RuO2 (P42/mnm), Ar bound to the O vacancy, argon with 3 Ru and 9 O in its coordination shell by r²SCAN (remark: run without spin, though r2SCAN would give the crystal moments) => net Bader charge of argon 0.03 e, Bader atomic volume of argon 14.5 Å3